Simulation summary

CH3CH2SH on pristine TiN(100), associative (non-dissociative) adsorption at 0.86 nm⁻² / r2SCAN+rVV10 / length of the shortest adsorbate-to-surface S-Ti bond: 2.68 Å